According to PBEsol, NbSi4C5 in Imm2 has an electronic density of states near the Fermi level (within about 0.2 eV) of 0.215 states/eV per atom. According to PBEsol, orthorhombic Mo4V3Ta in Pmmm, No. 47 has a formation energy of -0.12 eV atom⁻¹. At the r2SCAN level, Cu3AsSe4 in I-42m (+3% shear strain between [110] and [001]) shows an electronic density of states near the Fermi level (within about 0.2 eV) of 0.267 states/eV per atom, an energy difference ΔE with respect to the unstrained lattice of 2.150 meV per atom and a shear stress τ of 1.067 GPa. At the PBEsol level, orthorhombic GaLi2 in Cmcm, No. 63 shows a crystal density of 3.094 g/cm^3.